1. monoclinic Cd2Zn2S3Se (P2), Sb_Se, 1 out of 4: DFT-LDA (remark: doubtful: the moment doesn't fit the electron count, so bands are partly filled on this k-mesh) total spin magnetic moment of the cell 0.633 μ_B, largest atomic spin magnetic moment 0.299 μ_B
2. tetragonal WRh2Cu (I4/mmm), (100) surface plane, film thickness 7.7 Å: r²SCAN N(E) within ~0.2 eV of E_F 0.984 states/eV per atom
3. triclinic Mg4ZnIn5 (P-1): PET-OMat-S (machine-learned potential) bulk modulus 40 GPa
4. monoclinic LiSbS (P2_1/m), (010) surface plane, film thickness 15.2 Å: HISS+SOC (remark: doubtful: it includes the strain energy of another functional's geometry) E_surf 0.5 J/m^2
5. 2H-Si, W_Si, 1 out of 36: MS-B86bl calculated largest gap near E_F 0.490 eV, calculated electronic gap between occupied and empty levels 0.490 eV [measured: undoped Si (4H, P63/mmc): optical gap = 1.2 eV (single crystal)]
6. tetragonal TiPd8 (I4/mmm), (001) surface plane, film thickness 5.8 Å: MS-PBEl work function φ 4.6 eV
7. BaTiO3 (Amm2), Cs substituting for Ba, 1 in 8: HSE (remark: doubtful: a missing or small moment may come from starting with too little spin, or none) calculated largest gap near E_F 3.852 eV, total spin magnetic moment of the cell 0.000 μ_B, largest atomic spin magnetic moment 0.000 μ_B [measured: undoped BaTiO3 (tetragonal, P4mm): band gap = 3.3 eV]
8. Sc3MnAl3Si2 (P-62m), (10-10) surface, 22.8 Å film: r²SCAN (remark: not the ground state) N(E) within ~0.2 eV of E_F 0.422 states/eV per atom, spin polarisation of the electronic states near the Fermi level -40.65 %, largest atomic spin magnetic moment 2.982 μ_B
9. tetragonal ZrVGe (I4/mmm), (001) surface plane, film thickness 7.2 Å: PBEsol+DMFT highest long-lived on-site d-electron moment in the paramagnetic (PM) phase 0.205 μ_B, largest instantaneous d-electron local moment 1.832 μ_B, m*/m_band 1.122
10. rhombohedral MnFe3Si4 (R3), Ga_Si (next to 6 Fe, 1 Mn and 6 Si), 1 out of 16: GGA-PBEsol a 6.253 Å, unit-cell parameter c 7.708 Å, ⟨d⟩ from the doped site to its 13 NNs 2.572 Å, volume change per atom 0.888 %
11. orthorhombic BaZnO2 (Cmcm): HSE calculated largest gap near E_F 3.857 eV, calculated electronic gap between occupied and empty levels 3.857 eV
12. orthorhombic Ta4Cr3 (Cmmm), W_Ta (15-fold site), 1 out of 16: PET-OMAD-S (machine-learned potential) energy of substitution 0.3 eV
13. orthorhombic La3Co (Pnma), (100) surface plane, film thickness 10.4 Å: GGA-PBEsol E_surf 1.0 J/m^2
14. tetragonal Mg2Pd8Zn (P4/mmm), Au_Mg, 12.5% Au doping: r²SCAN a 3.968 Å, unit-cell parameter c 10.87 Å, ⟨d⟩ from the doped site to its 12 NNs 2.801 Å, volume change per atom 0.192 %
15. BaSi2, (010) film, about 8 Å thick, with La for the outermost Ba: r²SCAN work function φ 4.0 eV
16. Ni5InTe (P4/mmm), neutral In vacancy, 28-atom cell: HSE N(E) within ~0.4 eV of E_F 0.316 states/eV per atom
17. rhombohedral Ag3AuSe2 (R32), Pb_Ag, 1 out of 12: GGA-PBEsol energy of substitution 0.3 eV
18. triclinic Cd5HgTe6 (P1), neutral V_Te (site 2 of 6), 24-atom supercell, referenced to the pure elements: r²SCAN+SOC (remark: doubtful: it includes the strain energy of another functional's geometry) defect formation energy 2.0 eV
19. cubic Hf6Al2N (Fm-3m), neutral H_i, 36-site supercell: optB88-vdW N(E) within ~0.4 eV of E_F 0.677 states/eV per atom
20. SrLa5In4 (P4/mmm), (110) surface, 11.0 Å film: r²SCAN+D3(BJ)-ATM+SOC work function φ 3.0 eV
21. InGaSTe, Co_Ga in a sheet, 1 out of 9: HSE (remark: doubtful) total spin magnetic moment of the cell 4 μ_B
22. trigonal SrIr2P2 (P3_2), Fe_Ir (site 1 of 2), 1 out of 18: DFT-LDA total spin magnetic moment of the cell 0.976 μ_B, largest atomic spin magnetic moment 0.804 μ_B
23. TaNbWMo (Cmm2): r²SCAN a 3.223 Å, b-axis lattice constant 4.599 Å, unit-cell parameter c 9.027 Å
24. beta-As2Te3 (R-3m), Na_As, 1 out of 14: r²SCAN+D3(BJ) (remark: doubtful) unit-cell parameter c 29.93 Å